Calculated properties

r2SCAN meta-GGA run on BaCdSn3 [I4mm] finished: magnetic moment = 0.0 μB/atom
r2SCAN meta-GGA run on Ti3C2Se2 [R-3m] finished: magnetic moment = 0.0 μB/atom
r2SCAN meta-GGA run on Mg2AgGa3 [Pmm2] finished: magnetic moment = 0.0 μB/atom
DFT (PBEsol) run on Fe4Co5 [I4/mmm] finished: magnetic moment = 2.1 μB/atom